Calculated properties

crystal	symmetry	case	functional	wavenumber below which vibrational modes carry 50% of the heat current [cm⁻¹]	wavenumber below which vibrational modes carry 90% of the heat current [cm⁻¹]
Co21Mn2B6	Fm-3m, No. 225	T = 300 K	r2SCAN meta-GGA	72	160